Relaxed structures from a DFT study of Si on Al's site next to Si on Al's site in Al2O3 (C2/m)

They can include metastable forms and reference structures, such as a clean host or a free molecule. Learned potentials proposed many of the starting structures, and made any amorphous part.

A periodic cell (Al74O114Si2, charge -2), relaxed in DD-r2SCAN (33.2% exact exchange):
190
Lattice="1.3586 11.5454 -5.41 -10.3475 5.7727 -5.41 3.1359 7.2159 10.82" pbc="T T T"
Al -8.335 14.351 -9.184
Al -8.355 17.282 -9.207
O -7.942 14.451 -7.49
O -7.94 17.317 -7.516
O -7.844 11.738 -7.406
Al -5.217 12.943 -7.01
Al -5.142 15.842 -6.99
O -4.237 14.372 -6.728
Al -2.415 14.406 -6.401
Al -8.246 15.884 -6.387
Al -8.295 13.03 -6.261
O -0.606 11.502 -5.777
O -6.42 15.897 -5.757
O -6.416 18.756 -5.753
O -6.416 13.048 -5.722
O -6.858 10.1 -5.555
O -2.584 10.083 -5.064
O -2.604 12.939 -5.053
O -2.561 15.857 -5.066
O -8.413 14.526 -5.022
O -8.469 8.298 -4.826
O -8.466 11.902 -4.83
Al -6.578 5.764 -4.394
Al -6.752 8.672 -4.369
Al -0.748 10.076 -4.417
Al -6.749 11.529 -4.372
Al -0.786 12.96 -4.427
Al -6.577 14.441 -4.398
Al -6.58 17.324 -4.408
Al -6.585 20.211 -4.406
O -4.837 8.672 -4.127
O 1.076 10.045 -4.077
O -4.836 11.534 -4.126
O 0.997 12.922 -4.05
O -4.752 14.459 -4.096
O -4.753 17.338 -4.093
Al -3.888 7.239 -3.832
Al -3.905 10.103 -3.843
Al -3.904 12.972 -3.814
Al -3.821 15.891 -3.815
O -6.872 4.299 -3.276
O -1.056 8.638 -3.306
O -1.1 11.512 -3.293
O -1.085 14.415 -3.312
O -6.881 15.897 -3.274
O -6.897 18.772 -3.274
O -6.906 21.656 -3.278
O -6.84 7.161 -3.233
O -6.98 10.102 -3.179
O -6.833 13.039 -3.237
O -3.456 4.305 -2.114
O -3.485 7.227 -2.135
O -3.48 10.107 -2.14
O -3.481 12.984 -2.119
O -3.435 15.873 -2.129
O -3.435 18.781 -2.132
Al -0.641 5.756 -1.616
Al -6.48 7.192 -1.56
Al -0.671 8.661 -1.609
Al -0.671 11.542 -1.607
Al -6.481 13.001 -1.561
Al -0.639 14.421 -1.636
Al -6.49 15.89 -1.575
Al -6.51 18.761 -1.569
Al -6.506 21.643 -1.588
Al -6.506 10.101 -1.538
O 0.203 4.323 -1.384
O 0.28 15.869 -1.367
O -5.565 5.736 -1.284
O 0.243 7.234 -1.3
O -5.581 8.655 -1.272
O 0.258 10.107 -1.312
O -5.577 11.545 -1.268
O 0.268 12.975 -1.313
O -5.568 14.451 -1.271
O -5.554 17.332 -1.331
O -5.582 20.205 -1.298
Al -3.748 5.765 -1.009
Al -3.767 8.666 -1.005
Al -3.765 11.549 -0.984
Al 2.108 12.984 -0.979
Al -3.759 14.446 -0.982
Al -3.729 17.325 -1
Al -3.759 20.196 -0.972
O -1.898 17.321 -0.484
O -1.971 2.842 -0.364
O -1.964 5.786 -0.388
O -1.967 8.679 -0.385
O -1.953 11.546 -0.368
O -1.919 14.401 -0.406
O -7.795 10.107 -0.326
O -7.774 12.994 -0.347
O -3.929 7.228 0.347
O -3.844 15.878 0.331
O -3.845 18.762 0.33
O -3.925 10.122 0.363
O 1.944 11.555 0.371
O -3.908 13.007 0.385
O 1.972 14.4 0.366
O -3.906 21.612 0.388
Al -2.002 15.823 0.843
Al -1.988 18.812 0.845
Al -2.107 4.31 0.941
Al -2.134 7.217 0.956
Al -2.116 10.104 0.98
Al -7.954 11.562 1.002
Al -2.098 12.982 0.989
O -0.173 15.786 1.177
O -6.262 17.32 1.193
O -0.159 18.838 1.188
O -0.304 4.31 1.316
O -0.362 7.233 1.337
O -6.123 8.693 1.327
O -0.295 10.084 1.31
O -6.12 11.598 1.341
O -0.27 12.957 1.302
O -6.081 14.541 1.365
O -6.09 20.095 1.353
Al 0.602 17.309 1.546
Al 0.58 2.836 1.626
Al 0.588 5.78 1.616
Al -5.195 7.243 1.597
Al 0.639 8.631 1.589
Al -5.196 10.145 1.616
Al 0.652 11.514 1.591
Al -5.192 13.068 1.648
Al 0.697 14.376 1.589
Al -5.098 16.059 1.684
Al -5.1 18.58 1.68
O -1.827 17.315 1.879
O -2.442 5.759 2.064
O -2.456 8.671 2.096
O -2.416 11.548 2.118
O -2.359 14.462 2.082
O -2.347 20.162 2.086
O 1.012 2.877 3.319
O 1.017 5.773 3.312
O 1.054 8.652 3.274
O -4.814 10.102 3.311
O 1.039 11.554 3.282
O -4.806 12.963 3.343
O 1.026 14.442 3.288
O 1.004 17.301 3.257
O 1.031 20.169 3.305
O -4.708 15.674 3.419
Si -1.918 17.309 3.493
Si -4.14 17.314 3.575
Al -1.98 5.775 3.726
Al -1.996 8.673 3.77
Al -2.019 11.561 3.816
Al -2.093 14.463 3.809
O -1.075 7.225 4.038
O -1.123 15.955 4.03
O -1.12 18.659 4.037
O -1.075 10.115 4.071
O -6.951 11.54 4.113
O -1.112 13.028 4.075
O -6.973 14.41 4.122
Al 0.74 4.33 4.426
Al 0.749 7.222 4.425
Al 0.754 10.096 4.4
Al 0.715 13.002 4.415
Al 0.747 15.87 4.424
Al 0.741 18.729 4.419
Al -5.116 11.527 4.454
Al -5.165 14.385 4.569
O -3.265 8.682 5.01
O 2.539 10.099 5.017
O 2.511 13.024 5.021
O 2.55 15.868 5.045
O -3.283 11.514 5.063
O -3.284 14.365 5.103
O 0.616 8.672 5.734
O 0.564 11.554 5.746
O 0.534 14.466 5.745
O 0.586 5.773 5.772
O -5.28 12.883 5.814
Al 2.446 8.692 6.397
Al -3.43 10.098 6.403
Al 2.337 11.545 6.415
Al 2.422 14.397 6.404
O -1.596 10.103 6.717
O -1.616 12.973 6.723
Al -0.618 8.692 7.001
Al -0.685 11.549 7.011
O 2.085 7.233 7.525
O 1.994 10.076 7.519
O 1.995 13.009 7.516
Al 2.467 7.209 9.222
Al 2.484 10.111 9.213

A periodic cell (Al74O114Si2, charge +2), relaxed in r2SCAN:
190
Lattice="1.3651 11.64 -5.4524 -10.4439 5.82 -5.4524 3.1743 7.275 10.9047" pbc="T T T"
Al -8.402 17.456 -9.296
O -8.022 11.641 -7.592
O -7.995 14.538 -7.589
O -8 17.451 -7.591
Al -5.225 13.09 -7.058
Al -5.204 15.997 -7.052
O -4.276 14.526 -6.764
Al -8.353 10.186 -6.473
Al -8.338 13.095 -6.451
Al -8.325 15.999 -6.455
Al -2.435 14.553 -6.439
O -6.423 10.187 -5.946
O -0.589 11.623 -5.844
O -6.495 13.078 -5.807
O -6.497 16.001 -5.809
O -6.499 18.923 -5.811
O -2.592 10.187 -5.15
O -8.454 8.755 -5.096
O -8.465 11.612 -5.085
O -2.596 13.07 -5.097
O -8.485 14.541 -5.094
O -2.588 15.996 -5.078
Al -0.726 10.184 -4.461
Al -0.741 13.099 -4.455
Al -6.647 20.369 -4.453
Al -6.65 5.803 -4.443
Al -6.647 8.692 -4.431
Al -6.653 11.681 -4.432
Al -6.661 14.568 -4.445
Al -6.66 17.466 -4.449
O -4.804 8.729 -4.159
O -4.807 11.645 -4.156
O 1.104 10.182 -4.139
O 1.101 13.09 -4.142
O -4.818 14.554 -4.114
O -4.819 17.466 -4.111
Al -3.871 10.187 -3.85
Al -3.878 7.269 -3.831
Al -3.877 13.103 -3.831
Al -3.879 16.011 -3.827
O -6.938 10.188 -3.355
O -6.958 4.347 -3.312
O -6.964 7.262 -3.309
O -1.077 8.737 -3.338
O -1.066 11.634 -3.339
O -6.982 13.106 -3.303
O -1.07 14.545 -3.324
O -6.984 16.013 -3.314
O -6.99 18.927 -3.316
O -6.962 21.824 -3.312
O -3.486 4.354 -2.127
O -3.48 7.274 -2.128
O -3.474 10.187 -2.146
O -3.47 13.099 -2.128
O -3.474 16.01 -2.113
O -3.464 18.908 -2.114
Al -0.681 5.821 -1.613
Al -6.565 7.27 -1.597
Al -0.67 8.729 -1.623
Al -6.574 10.191 -1.621
Al -0.661 11.633 -1.625
Al -6.578 13.098 -1.593
Al -0.663 14.542 -1.621
Al -6.582 16.008 -1.608
Al -0.669 17.458 -1.602
Al -6.578 18.919 -1.611
Al -6.536 21.824 -1.611
O 0.26 4.364 -1.329
O -5.633 5.812 -1.312
O 0.268 7.272 -1.33
O -5.638 8.737 -1.328
O 0.279 10.178 -1.341
O -5.634 11.645 -1.327
O 0.278 13.09 -1.338
O -5.641 14.554 -1.31
O 0.267 15.999 -1.296
O -5.644 17.463 -1.313
O -5.62 20.362 -1.316
Al -3.795 5.818 -0.988
Al -3.79 8.731 -0.996
Al -3.786 11.637 -1.001
Al 2.12 13.077 -1.007
Al -3.799 14.546 -0.996
Al -3.815 17.46 -0.991
Al -3.785 20.373 -0.998
O -1.969 2.891 -0.368
O -1.964 5.813 -0.357
O -1.957 8.73 -0.37
O -7.884 10.212 -0.367
O -1.952 11.649 -0.374
O -7.895 13.07 -0.356
O -1.944 14.575 -0.355
O -1.948 17.457 -0.302
O -3.949 7.275 0.371
O -3.941 10.192 0.358
O 1.957 11.644 0.357
O -3.937 13.114 0.369
O 1.955 14.566 0.355
O -3.951 16.022 0.392
O -3.948 18.895 0.394
O -3.93 21.806 0.372
Al -2.119 4.367 1.001
Al -2.115 7.273 0.996
Al -2.11 10.186 0.989
Al -7.996 11.639 1.021
Al -2.105 13.091 0.987
Al -2.143 15.991 0.97
Al -2.143 18.924 0.974
O -0.272 4.36 1.328
O -0.267 7.268 1.328
O -6.174 8.733 1.331
O -0.272 10.192 1.313
O -6.165 11.64 1.329
O -0.264 13.119 1.312
O -6.192 14.54 1.322
O -6.208 17.46 1.324
O -6.19 20.378 1.316
O -0.222 16.101 1.359
O -0.223 18.817 1.362
Al 0.673 2.906 1.594
Al 0.668 5.814 1.621
Al -5.235 7.276 1.624
Al 0.66 8.735 1.597
Al -5.224 10.183 1.613
Al 0.663 11.648 1.601
Al -5.231 13.098 1.613
Al 0.685 14.555 1.606
Al -5.275 16.004 1.61
Si 0.666 17.459 1.619
Al -5.274 18.915 1.612
Al -5.232 21.821 1.611
O -2.431 5.818 2.146
O -2.426 8.731 2.128
O -2.42 11.651 2.127
O -2.38 14.58 2.126
O -2.38 20.335 2.132
O -2.413 17.459 2.238
O 1.047 17.461 3.215
O 1.077 2.898 3.304
O 1.058 8.742 3.31
O -4.817 10.18 3.323
O 1.053 11.657 3.313
O -4.812 13.104 3.318
O 1.014 14.584 3.321
O -4.84 16.007 3.308
O 1.014 20.339 3.327
O 1.032 5.817 3.355
Al -2.028 8.735 3.831
Al -2.025 11.648 3.836
Al -2.046 14.556 3.839
Si -2.032 17.461 3.834
O -1.094 10.19 4.127
O -6.967 11.64 4.129
O -1.1 13.117 4.13
O -6.983 14.559 4.13
O -1.143 16.103 4.091
O -1.144 18.818 4.094
O -1.101 7.275 4.16
Al 0.748 4.323 4.432
Al 0.742 7.312 4.431
Al 0.744 10.201 4.443
Al -5.131 11.642 4.454
Al 0.739 13.097 4.454
Al -5.145 14.553 4.451
Al 0.776 15.995 4.479
Al 0.777 18.928 4.482
O -3.305 8.702 5.103
O 2.565 10.182 5.089
O -3.311 11.635 5.093
O 2.564 13.114 5.081
O -3.313 14.566 5.092
O 2.582 16.024 5.059
O 0.581 8.713 5.813
O 0.58 11.645 5.813
O -5.296 13.098 5.817
O 0.573 14.577 5.802
O 0.517 5.818 5.947
Al 2.414 8.727 6.454
Al -3.47 10.182 6.451
Al 2.4 11.638 6.452
Al 2.419 14.547 6.45
O -1.631 10.162 6.776
O -1.637 13.09 6.778
Al -0.685 8.724 7.066
Al -0.706 11.632 7.069
O 2.109 7.272 7.597
O 2.081 10.176 7.587
O 2.086 13.099 7.582
Al 2.543 7.276 9.295
Al 2.5 10.182 9.292

A periodic cell (Al74O114Si2), relaxed in r2SCAN:
190
Lattice="1.3651 11.64 -5.4524 -10.4439 5.82 -5.4524 3.1743 7.275 10.9047" pbc="T T T"
Al -8.402 17.46 -9.287
O -8.132 11.638 -7.579
O -8.025 14.54 -7.583
O -8.01 17.455 -7.578
Si -5.338 12.756 -7.116
Al -5.209 15.853 -7.063
O -4.386 14.272 -6.819
O -4 11.639 -6.735
Al -8.358 10.179 -6.449
Al -8.357 13.093 -6.445
Al -2.456 14.478 -6.441
Al -8.329 15.998 -6.446
O -6.488 10.134 -5.818
O -0.521 11.637 -5.798
O -6.491 13.14 -5.818
O -6.499 15.982 -5.813
O -6.494 18.901 -5.81
O -8.488 8.733 -5.086
O -2.533 10.177 -5.072
O -8.479 11.636 -5.077
O -2.534 13.098 -5.069
O -8.498 14.541 -5.083
O -2.609 15.969 -5.091
Al -6.65 5.812 -4.451
Al -6.645 8.711 -4.458
Al -6.65 14.555 -4.459
Al -6.657 17.457 -4.455
Al -6.651 20.367 -4.455
Al -0.726 10.172 -4.431
Al -6.662 11.632 -4.439
Al -0.726 13.107 -4.43
O -4.812 11.633 -4.159
O -4.804 8.718 -4.135
O 1.107 10.182 -4.12
O 1.108 13.098 -4.116
O -4.808 14.55 -4.132
O -4.819 17.461 -4.114
Al -3.866 10.178 -3.865
Al -3.869 13.09 -3.865
Al -3.881 7.262 -3.831
Al -3.882 16.004 -3.829
O -6.959 4.344 -3.321
O -6.962 7.257 -3.315
O -1.063 8.724 -3.308
O -6.96 10.171 -3.322
O -1.045 11.639 -3.311
O -6.962 13.091 -3.323
O -1.053 14.557 -3.306
O -6.973 16.004 -3.317
O -6.982 18.916 -3.315
O -6.959 21.82 -3.322
O -3.542 4.305 -2.115
O -3.498 7.238 -2.122
O -3.487 10.169 -2.145
O -3.482 13.086 -2.147
O -3.474 16.005 -2.126
O -3.475 18.913 -2.119
Al -0.675 5.816 -1.614
Al -6.564 7.206 -1.605
Al -0.674 8.732 -1.601
Al -6.561 10.155 -1.612
Al -0.657 11.642 -1.603
Al -6.563 13.085 -1.614
Al -0.65 14.557 -1.604
Al -6.57 16.003 -1.611
Al -0.662 17.47 -1.616
Al -6.573 18.916 -1.61
Al -6.574 21.823 -1.61
O 0.248 4.354 -1.314
O -5.66 5.719 -1.315
O 0.247 7.275 -1.301
O -5.64 8.686 -1.322
O 0.272 10.182 -1.316
O -5.631 11.622 -1.33
O 0.281 13.097 -1.316
O -5.631 14.546 -1.327
O 0.28 16.017 -1.32
O -5.634 17.461 -1.321
O -5.629 20.367 -1.324
Al -3.818 5.778 -0.987
Al -3.8 8.711 -1
Al -3.789 11.63 -1.01
Al 2.122 13.093 -0.994
Al -3.789 14.542 -1.004
Al -3.793 17.456 -0.988
Al -3.791 20.373 -0.993
O -1.978 5.799 -0.371
O -1.974 8.722 -0.365
O -7.856 10.181 -0.366
O -1.961 11.638 -0.369
O -7.858 13.099 -0.372
O -1.953 14.551 -0.369
O -1.954 17.466 -0.361
O -1.954 2.909 -0.35
O -3.96 7.257 0.37
O -3.952 10.182 0.361
O 1.956 11.633 0.369
O -3.945 13.101 0.36
O 1.962 14.549 0.369
O -3.944 16.012 0.367
O -3.946 18.915 0.388
O -3.937 21.818 0.366
Al -2.117 4.355 0.988
Al -2.129 7.269 0.996
Al -2.125 10.189 0.999
Al -8.012 11.638 0.994
Al -2.117 13.102 1.002
Al -2.098 15.989 0.983
Al -2.109 18.915 0.978
O -0.273 4.368 1.33
O -0.286 7.273 1.328
O -6.176 8.728 1.33
O -0.283 10.189 1.323
O -6.171 11.64 1.32
O -0.274 13.102 1.319
O -6.177 14.553 1.315
O -0.261 16.013 1.313
O -6.192 17.457 1.305
O -0.271 18.912 1.346
O -6.187 20.377 1.312
Al 0.671 2.917 1.618
Al 0.66 5.823 1.616
Al -5.243 7.273 1.625
Al 0.651 8.731 1.611
Al -5.239 10.184 1.614
Al 0.658 11.644 1.61
Al -5.238 13.098 1.607
Al 0.664 14.557 1.61
Al -5.246 16.009 1.606
Al 0.682 17.459 1.622
Al -5.27 18.915 1.61
Al -5.233 21.819 1.611
O -2.44 5.813 2.13
O -2.437 8.732 2.133
O -2.431 11.654 2.132
O -2.42 14.567 2.13
O -2.395 17.426 2.132
O -2.396 20.403 2.133
O 1.071 2.913 3.326
O 1.068 5.828 3.321
O 1.053 8.743 3.318
O -4.828 10.182 3.32
O 1.037 11.67 3.322
O -4.841 13.098 3.317
O 0.997 14.605 3.332
O -4.845 16.012 3.313
O 1.176 17.455 3.305
O 1.177 20.372 3.308
Al -2.026 8.755 3.84
Al -2.021 11.705 3.838
Al -2.031 14.699 3.839
Si -2.163 17.795 3.788
O -1.095 7.29 4.131
O -1.102 10.223 4.124
O -6.98 11.626 4.127
O -1.118 13.191 4.129
O -6.985 14.558 4.125
O -1.21 16.28 4.084
Al 0.757 4.371 4.458
Al 0.751 7.284 4.456
Al 0.74 10.202 4.452
Al -5.144 11.639 4.453
Al 0.722 13.133 4.457
Al -5.146 14.556 4.454
Al 0.721 16.073 4.458
Al 0.924 18.913 4.45
O -3.318 8.728 5.093
O 2.572 10.195 5.077
O -3.315 11.649 5.086
O 2.564 13.113 5.077
O -3.32 14.565 5.089
O 2.589 15.999 5.097
O 0.6 5.825 5.816
O 0.593 8.73 5.813
O 0.581 11.654 5.817
O -5.305 13.093 5.818
O 0.566 14.58 5.81
Al 2.425 8.733 6.443
Al -3.459 10.2 6.435
Al 2.412 11.645 6.441
Al 2.415 14.562 6.438
O -1.626 10.169 6.768
O -1.638 13.081 6.78
Al -0.684 8.724 7.077
Al -0.705 11.626 7.069
O 2.133 7.275 7.58
O 2.107 10.191 7.576
O 2.094 13.1 7.58
Al 2.555 7.271 9.282
Al 2.49 10.176 9.291

A periodic cell (Al74O114Si2, charge -2), relaxed in r2SCAN:
190
Lattice="1.3651 11.64 -5.4524 -10.4439 5.82 -5.4524 3.1743 7.275 10.9047" pbc="T T T"
Al -8.419 14.469 -9.257
Al -8.44 17.424 -9.279
O -8.018 17.46 -7.575
O -7.924 11.836 -7.467
O -8.022 14.569 -7.549
Al -5.269 13.049 -7.065
Al -5.192 15.972 -7.045
O -4.281 14.49 -6.781
Al -2.443 14.524 -6.452
Al -8.325 16.014 -6.439
Al -8.376 13.136 -6.309
O -0.617 11.598 -5.822
O -6.48 13.153 -5.768
O -6.483 16.027 -5.803
O -6.478 18.909 -5.799
O -6.922 10.183 -5.598
O -2.611 10.166 -5.103
O -2.631 13.045 -5.092
O -8.492 14.644 -5.061
O -2.588 15.988 -5.105
O -8.548 8.368 -4.864
O -8.545 11.997 -4.868
Al -0.797 13.067 -4.459
Al -6.64 5.812 -4.427
Al -6.816 8.744 -4.402
Al -0.759 10.159 -4.449
Al -6.813 11.623 -4.406
Al -6.639 14.558 -4.431
Al -6.642 17.466 -4.441
Al -6.648 20.376 -4.439
O -4.884 8.742 -4.161
O -4.883 11.629 -4.16
O 1.081 10.128 -4.109
O 1.002 13.029 -4.083
O -4.799 14.576 -4.129
O -4.799 17.479 -4.126
Al -3.927 7.299 -3.862
Al -3.944 10.185 -3.874
Al -3.943 13.077 -3.844
Al -3.861 16.02 -3.846
O -6.935 4.336 -3.302
O -6.903 7.221 -3.258
O -1.068 8.709 -3.331
O -1.112 11.606 -3.317
O -6.896 13.145 -3.262
O -1.097 14.534 -3.336
O -6.944 16.026 -3.299
O -6.96 18.925 -3.3
O -6.969 21.833 -3.303
O -7.044 10.185 -3.203
O -3.518 7.286 -2.152
O -3.513 10.19 -2.158
O -3.489 4.341 -2.131
O -3.513 13.09 -2.136
O -3.469 16.003 -2.148
O -3.468 18.935 -2.15
Al -0.648 5.801 -1.628
Al -6.537 7.251 -1.573
Al -0.677 8.731 -1.621
Al -0.677 11.636 -1.619
Al -6.538 13.108 -1.574
Al -0.644 14.539 -1.649
Al -6.548 16.021 -1.588
Al -6.568 18.915 -1.582
Al -6.563 21.821 -1.6
Al -6.564 10.184 -1.55
O 0.204 4.359 -1.391
O 0.281 15.999 -1.376
O -5.615 5.783 -1.294
O 0.244 7.292 -1.31
O -5.631 8.726 -1.282
O 0.259 10.189 -1.321
O -5.627 11.64 -1.278
O 0.269 13.081 -1.323
O -5.618 14.569 -1.281
O -5.604 17.474 -1.339
O -5.632 20.371 -1.308
Al -3.782 5.812 -1.019
Al -3.801 8.737 -1.015
Al -3.799 11.644 -0.994
Al 2.125 13.09 -0.988
Al -3.793 14.564 -0.992
Al -3.762 17.467 -1.01
Al -3.794 20.361 -0.982
O -1.916 17.463 -0.488
O -1.99 2.866 -0.367
O -1.983 5.835 -0.391
O -1.985 8.75 -0.389
O -1.971 11.64 -0.371
O -7.843 13.1 -0.35
O -1.936 14.519 -0.41
O -7.864 10.189 -0.329
O -3.877 16.008 0.334
O -3.878 18.916 0.333
O -3.963 7.288 0.351
O -3.958 10.205 0.366
O 1.962 11.65 0.374
O -3.942 13.114 0.388
O 1.991 14.518 0.37
O -3.94 21.79 0.391
Al -2.018 15.952 0.851
Al -2.005 18.966 0.854
Al -2.124 4.346 0.95
Al -2.152 7.276 0.965
Al -2.133 10.187 0.989
Al -8.022 11.656 1.012
Al -2.116 13.088 0.999
O -0.174 15.916 1.188
O -6.316 17.462 1.206
O -0.16 18.991 1.2
O -0.304 4.346 1.325
O -0.363 7.292 1.345
O -6.176 8.763 1.337
O -0.296 10.168 1.32
O -0.271 13.064 1.312
O -6.173 11.692 1.35
O -6.133 14.659 1.374
O -6.142 20.26 1.363
Al 0.587 2.86 1.638
Al 0.595 5.828 1.628
Al -5.241 7.302 1.608
Al 0.644 8.702 1.602
Al -5.242 10.228 1.628
Al 0.658 11.61 1.603
Al 0.703 14.495 1.601
Al 0.61 17.451 1.56
Al -5.238 13.174 1.66
Al -5.143 16.19 1.695
Al -5.144 18.732 1.691
O -1.845 17.457 1.893
O -2.46 5.806 2.081
O -2.474 8.742 2.114
O -2.434 11.642 2.136
O -2.377 14.579 2.099
O -2.366 20.329 2.102
O 1.024 2.901 3.345
O 1.029 5.82 3.337
O 1.066 8.723 3.299
O -4.853 10.184 3.336
O 1.052 11.649 3.307
O 1.039 14.56 3.313
O 1.02 17.443 3.282
O 1.043 20.335 3.33
O -4.847 13.07 3.369
O -4.75 15.8 3.444
Si -1.938 17.45 3.523
Si -4.171 17.455 3.598
Al -1.992 5.822 3.756
Al -2.008 8.744 3.8
Al -2.031 11.655 3.847
Al -2.105 14.581 3.839
O -1.08 7.284 4.071
O -1.079 10.198 4.104
O -7.007 11.635 4.146
O -1.117 13.134 4.108
O -1.128 16.085 4.06
O -1.126 18.813 4.068
O -7.03 14.53 4.155
Al 0.766 10.179 4.433
Al 0.726 13.109 4.448
Al 0.751 4.366 4.459
Al 0.76 7.281 4.458
Al -5.157 11.621 4.487
Al 0.759 16.001 4.457
Al 0.753 18.882 4.451
Al -5.208 14.503 4.606
O -3.289 8.753 5.049
O 2.566 10.182 5.056
O -3.307 11.609 5.103
O 2.539 13.131 5.06
O -3.309 14.483 5.142
O 2.578 15.998 5.085
O 0.598 5.82 5.818
O 0.628 8.742 5.78
O 0.576 11.649 5.792
O 0.546 14.584 5.79
O -5.321 12.989 5.86
Al 2.475 8.762 6.449
Al -3.454 10.182 6.455
Al 2.364 11.64 6.468
Al 2.451 14.515 6.456
O -1.604 10.186 6.769
O -1.623 13.079 6.775
Al -0.619 8.763 7.055
Al -0.686 11.644 7.066
O 2.113 7.292 7.585
O 2.02 10.158 7.579
O 2.021 13.117 7.576
Al 2.5 7.269 9.295
Al 2.515 10.195 9.286
